Computed values

We ran r2SCAN molecular dynamics on the recoil ejection of Cl from the surface of a-SiO2 with OH (reconstructed) + 2.8 HCl nm⁻² (kick along the outward normal to the Cl atom, which has no covalent bonds to the surface and lies 0.25 Å below the highest atom, 1.45 nm² cell at 0 K, one trajectory after a recoil of 1.915 eV, the departing fragment being the kicked atoms with any ligands that hung on them, less any that have broken away) (remark: may be off, as the trajectory didn't conserve energy well; a learned potential made the glass) and found that its magnetic moment within the departing fragment's atomic spheres at 185.8 fs is 0.00 μ_B and its magnetic moment within the departing fragment's atomic spheres at 233.8 fs is 0.00 μ_B.